First-principles data

1. Ni12AlAs3 [#123]: MACE-MPA-0 (machine-learned potential) Hill shear modulus 68.07 GPa, E_Hill 181.5 GPa, C11 248.9 GPa, C12 146.7 GPa, C13 146.1 GPa, C33 253.2 GPa
2. TaPdCu4 [F-43m], Hf substituting for Ta, 1 in 4: DFT-HSE06 (remark: doubtful: the average over energy may be far from the value at the Fermi level itself, and can even change the other way) mean density of states in a window of roughly ±0.4 eV centred on EF 0.355 states/eV per atom